First-principles data

Task: estimate the harmonic transition-state theory on optB88-vdW//rev-vdW-DF2 result for the reaction NO* → N* + O* on Si-terminated NiSi2(111) (remark: the same calculation in rev-vdW-DF2 missed its lab check on barriers; the surface itself rearranges).
Answer: log10 of the forward rate constant in s⁻¹ (200 °C) 10.0, log10 of the forward rate constant in s⁻¹ (300 °C) 10.7 and log10 of the forward rate constant in s⁻¹ (400 °C) 11.1

Task: estimate the HSE06 ΔSCF on r2SCAN geometries result for a Ga atom (neighbours O at 1.89, 1.90, 1.92 and 2.05 Å; H at 1.71 Å; nearest metal Ga at 3.09 Å; 1.71 Å from the defect) at interstitial H (charge -1; as H on metal; nearest metals Ga at 1.7 Å, In at 2.0 Å, Ga at 3.3 Å, In at 3.3 Å and In at 3.4 Å) in amorphous indium-gallium oxide (1:1 In:Ga) (remark: not checked against measurements; a learned potential made the glass; usually not the lowest form at this charge; without the cell's charged background, about 0.2 eV higher per unit of positive charge).
Answer: core-level Ga 2p binding-energy shift (relative to its element's mean in the defect-free film) -0.07 eV

Q: What does PBEsol on r2SCAN geometries give for O on Si's site at the stacking fault on (001) in TiSi2 (Fddd) (with a shift of 1/4[110], axes b < a < c) (remark: not checked against measurements; the reference site may not be converged; a lower structure may be missing)?
A: The segregation energy (on the site nearest the fault plane, negative if bound) is -0.196 eV.

Task: estimate the HSE06//r2SCAN+rVV10 result for β-Si3N4(0001) with 6.0 F and 6.0 NH per nm² (remark: this level lies at the slab's back; a thin slab's edges, which may be those of its other face).
Answer: conduction band minimum relative to the vacuum level -1.87 eV

Q: What does rev-vdW-DF2 give for the reaction RuCp2* + H* → Ru(Cp)* + CpH* on Ru(10-11) (remark: this method missed its lab check; the path may rise further; a lower path, on which other bonds change too, may exist; only an estimate, as no saddle converged)?
A: The activation barrier from the separately adsorbed reactants is 1.57 eV.

Task: estimate the a collision-limit estimate on ωB97M(2)//PBE0-D3(BJ) with Lindemann falloff result for the gas-phase reaction Al(acac)(CH3)2 → Al(acac)(CH3) + CH3 (acac: acetylacetonate) (remark: not checked against measurements).
Answer: log10 of an upper bound on the rate constant in s⁻¹ (300 °C, in 100 Pa of N2) -12.3

Q: What does optB86b-vdW on r2SCAN geometries give for Ru migration by the vacancy mechanism in TiC (Fm-3m) (on C's site, paired with a vacancy of C, rich limits set by the pure elements or spontaneous vacancies, ignoring other compounds) (remark: the same calculation in r2SCAN missed its lab check; diffusion in real samples may be far faster)?
A: The activation energy of diffusion with equilibrium vacancies (Ti-rich) is 1.90 eV and the activation energy of diffusion with equilibrium vacancies (C-rich) is 2.76 eV.

Q: What does harmonic transition-state theory on rev-vdW-DF2 give for the reaction chain-C6* → CCCC* + C2* on Si-terminated tetragonal MoSi2(112) (chain-C6: a chain of bare carbon atoms) (remark: this method missed its lab check on barriers)?
A: The log10 of the forward rate constant in s⁻¹ (200 °C) is -10.6, the log10 of the forward rate constant in s⁻¹ (300 °C) is -6.3, the log10 of the forward rate constant in s⁻¹ (400 °C) is -3.2 and the log10 of the backward rate constant in s⁻¹ (300 °C, per site at unit coverages) is 3.7.

Task: estimate the RPBE on r2SCAN geometries result for Mo-for-Ta substitution in amorphous Ir₄₅Ta₅₅ (mean over sites) (remark: not checked against measurements; a learned potential made the glass; only 2 sites gave a value; sites were chosen for an easy hop of the host's atom).
Answer: binding energy to a neighbouring Ta vacancy (positive if they attract) -0.47 eV and barrier to hop into a neighbouring Ta vacancy 0.86 eV

Q: What does RPBE//rev-vdW-DF2 give for the reaction Al(CH₃)₂Cl₂* + RuCl₃* → Ru(CH₃)Cl₃* + Al(CH₃)Cl₂* on the Al-terminated RuAl(100) surface (remark: this method puts whole depositions too far uphill; a bond is so stretched that an adsorbate may be little more than its pieces)?
A: The reaction energy (each species adsorbed separately) is -0.45 eV.

Task: estimate the r2SCAN meta-GGA result for an O atom (bonded to 1 In and 2 Ga; 3.39 Å from the defect) at an O vacancy (charge 0; the missing O was bonded to 3 In and 1 Zn; nearest metals In at 1.9 Å, In at 2.0 Å, In at 2.4 Å, Zn at 2.7 Å and Ga at 3.6 Å) in amorphous 4:1:1 indium-gallium-zinc oxide (remark: not checked against measurements; a learned potential made the glass; it may ionize in a larger cell; with the core hole its sign may differ).
Answer: initial-state O 1s binding-energy shift (relative to its element's mean in the defect-free film) -0.34 eV and initial-state O 1s binding-energy shift (relative to the same atom without the defect) -0.01 eV

Task: estimate the HSE06-D3(BJ)//r2SCAN+rVV10 with a ωB97M-V cluster correction result for the reaction CH3Cl(g) → CH3* + Cl* (dissociative adsorption; CH3 goes to the C atom and Cl to the Si atom) at an atom of a step's edge and a top atom bonded to it (bare C and bare Si) on otherwise H-passivated 4H-SiC(0001) surface with bilayer-high steps (2.62 nm² cell) (remark: not checked against measurements).
Answer: adsorption energy before reaction (negative if bound) -0.87 eV and reaction energy (from the separated reactants to the product) -3.89 eV

Q: What does r2SCAN+rVV10 give for polar orthorhombic (Pca21) Hf0.5Zr0.5O2 with Ba on 6.25% of the cation sites and compensating vacancies on 3.12% of the O sites ((111) film at +2% biaxial strain, one quasi-random Hf15Zr15Ba2O62 cell, single domain, axis 1 the long one and 3 along the polarization as counted from fluorite) (remark: not checked against measurements; the polar phase is strongly distorted)?
A: The elastic constant C11 is 269 GPa, the elastic constant C22 is 333 GPa, the elastic constant C33 is 350 GPa, the elastic constant C23 is 100 GPa, the elastic constant C13 is 77 GPa and the elastic constant C12 is 88 GPa.

Q: What does optB86b-vdW give for a 0°-aligned MoS₂ bilayer undergoing interlayer slip from AbA-BcB to AbA-CaC stacking (under a vertical pressure of 4 GPa, sites lettered from the bottom, anions in capitals) (remark: not checked against measurements; sensitive to the choice of valence shells)?
A: The sliding barrier is 38.54 meV per unit cell, the sliding barrier per area is 4.454 meV/Å² and the peak interlayer shear stress is 1225 MPa.

Task: estimate the HSE06 hybrid DFT result for In₂RuLi (Fm3̄m) (remark: not checked against measurements).
Answer: ballistic conductance per area (across the (001) plane) 0.783 ×10¹⁵ S/m², ballistic conductance per area (across the (110) plane) 0.768 ×10¹⁵ S/m², ballistic conductance per area (across the (111) plane) 0.755 ×10¹⁵ S/m² and ballistic conductance per area (mean over all planes) 0.771 ×10¹⁵ S/m²

Q: What does r2SCAN+rVV10 give for one Cu atom on free-standing monolayer h-BN with a single B vacancy, at 2% biaxial tension (where it lands)?
A: The Bader charge of Cu is 1.04 e, the Hirshfeld moment of Cu is 0.83 μB, the net spin moment is 2 μB and the shortest Cu-N distance is 1.81 Å.